Simulation summary

Compound, System, Functional, Remark, Thermochemical threshold energy at 0 K [eV]
gas-phase dissociative ionization e⁻ + GeCl2(NHMe2) → GeCl2⁺ + HNMe2 + 2 e⁻, -, PBE0-D3(BJ)//ωB97X-D3(BJ), not checked against measurements, 11.20
electron-impact cracking of InH2Cl gas to InH2⁺ + Cl + 2e⁻, -, r2SCAN-D4//ωB97X-D3(BJ), not checked against measurements, 10.96
the gas-phase ion-pair formation e⁻ + SbHCl → SbH⁺ + Cl⁻ + e⁻, -, B2GP-PLYP-D3(BJ)//ωB97X-D3(BJ), not checked against measurements, 8.17
ion-pair production in the gas phase (e + FeI2(CO)4 → CO⁺ + FeI2(CO)3⁻ + e), -, B2GP-PLYP-D3(BJ)//ωB97X-D3(BJ), not checked against measurements, 11.43
gas-phase dissociative ionization e⁻ + SnMe3(NCO) → SnMe3 + NCO⁺ + 2 e⁻, -, B2GP-PLYP-D3(BJ)//ωB97X-D3(BJ), not checked against measurements, 16.04
gas-phase electron-impact dissociative ionization As(CF3)3 + e⁻ → As(CF3)2⁺ (rearranged) + CF3 + 2e⁻, -, B2GP-PLYP-D3(BJ)//ωB97X-D3(BJ), not checked against measurements, 11.48
gas-phase dissociative ionization e⁻ + GaMe2Ph → GaMePh + CH3⁺ + 2 e⁻, -, r2SCAN-D4//ωB97X-D3(BJ), not checked against measurements, 13.18
the gas-phase dissociative electron attachment e⁻ + ZnCl(OSiH3) → ZnCl + SiH3O⁻, -, PBE0-D3(BJ)//ωB97X-D3(BJ), not checked against measurements, 1.12
"dissociative (e,2e) reaction of gas-phase CFBrI2 leading to neutral CFBrI and the I⁺ ion", -, CCSD(T)//ωB97X-D3(BJ), -, 12.07
gas-phase dissociative electron attachment e⁻ + IrMeCl2 → IrCl2⁻ + CH3, -, PBE0-D3(BJ)//ωB97X-D3(BJ), not checked against measurements, -0.56
the gas-phase dissociative ionization e⁻ + Ru(allyl)2(CO)2 → Ru(allyl)2(CO) + CO⁺ + 2 e⁻, -, ωB97M-V//ωB97X-D3(BJ), not checked against measurements, 15.73
gas-phase ion-pair formation e⁻ + CoCl2(NCMe) → CoCl(NCMe)⁺ + Cl⁻ + e⁻, NCMe: acetonitrile, ωB97M-V//ωB97X-D3(BJ), not checked against measurements, 7.02
dissociative electron capture by gaseous PtI2 to give PtI⁻ and atomic iodine, -, r2SCAN-D4//ωB97X-D3(BJ), not checked against measurements, 0.80
the gas-phase ion-pair formation e⁻ + MoMeF → MoMe⁺ + F⁻ + e⁻, -, r2SCAN-D4//ωB97X-D3(BJ), not checked against measurements, 9.45
the gas-phase ion-pair formation e⁻ + ZnCpMe → ZnMe⁺ + Cp⁻ + e⁻, -, r2SCAN-D4//ωB97X-D3(BJ), not checked against measurements, 8.68
dissociative electron capture by gaseous SnH2I2 to give SnH2I⁻ and atomic iodine, -, r2SCAN-D4//ωB97X-D3(BJ), not checked against measurements, -0.03
gas-phase EI fragmentation pathway IrO2(OH) + e⁻ → [IrO2]⁺ + OH + 2e⁻, -, B2GP-PLYP-D3(BJ)//ωB97X-D3(BJ), not checked against measurements, 13.84
"dissociative (e,2e) reaction of gas-phase CF2I2 leading to neutral CFI2 and the F⁺ ion", -, ωB97M-V//ωB97X-D3(BJ), -, 22.21
Cl⁻ + H channel of DEA to gaseous HCl, -, ωB97M-V//ωB97X-D3(BJ), not checked against measurements, 0.81
gas-phase dissociative electron attachment e⁻ + EtPO3H2 → PO(OH)2⁻ + C2H5, parent molecule: ethylphosphonic acid, PBE0-D3(BJ)//ωB97X-D3(BJ), not checked against measurements, 1.51
the gas-phase ion-pair formation e⁻ + BH(NEt2) → BH⁻ + NEt2⁺ (rearranged) + e⁻, -, CCSD(T)//ωB97X-D3(BJ), not checked against measurements, 9.51
gas-phase dissociative electron attachment e⁻ + GeF(dmamp) → Ge(dmamp)⁻ (rearranged) + F, dmamp: 1-dimethylamino-2-methyl-2-propoxo, r2SCAN-D4//ωB97X-D3(BJ), not checked against measurements, 5.43
the gas-phase dissociative electron attachment e⁻ + GeCl3(NSi2H6) → GeCl3 + NSi2H6⁻, -, B2GP-PLYP-D3(BJ)//ωB97X-D3(BJ), not checked against measurements, 1.04
gas-phase dissociative electron attachment e⁻ + AsCl2(OtBu) → AsCl2 + OtBu⁻, -, ωB97M-V//ωB97X-D3(BJ), not checked against measurements, 1.33
ion-pair production in the gas phase (e + SnF4(OH2) → H2O⁺ + SnF4⁻ + e), -, PBE0-D3(BJ)//ωB97X-D3(BJ), not checked against measurements, 10.59
gas-phase dissociative ionization e⁻ + WF5(NEt2) → WF5⁺ + NEt2 + 2 e⁻, -, r2SCAN-D4//ωB97X-D3(BJ), not checked against measurements, 11.97
the gas-phase dissociative ionization e⁻ + CF3CH=CF2 → CF3CCF2 + H⁺ + 2 e⁻, "parent molecule: 1,1,3,3,3-pentafluoropropene", PBE0-D3(BJ)//ωB97X-D3(BJ), -, 18.53
the gas-phase dissociative ionization e⁻ + ZnEt(iBu) → Zn(iBu)⁺ + C2H5 + 2 e⁻, -, ωB97M-V//ωB97X-D3(BJ), not checked against measurements, 9.59
gas-phase dissociative ionization e⁻ + GeH3(OiPr) → GeH2(OiPr) + H⁺ + 2 e⁻, -, r2SCAN-D4//ωB97X-D3(BJ), not checked against measurements, 16.94
"process e⁻ + CH3CF3 → CF3 + CH3⁻ (dissociative attachment, gas phase)", "parent molecule: 1,1,1-trifluoroethane", B2GP-PLYP-D3(BJ)//ωB97X-D3(BJ), not checked against measurements, 4.31
the gas-phase dissociative ionization e⁻ + MgH(NHMe) → MgH + NHMe⁺ (rearranged) + 2 e⁻, -, CCSD(T)//ωB97X-D3(BJ), not checked against measurements, 9.24
"dissociative (e,2e) reaction of gas-phase SiH2Cl leading to neutral SiHCl and the H⁺ ion", -, r2SCAN-D4//ωB97X-D3(BJ), not checked against measurements, 16.36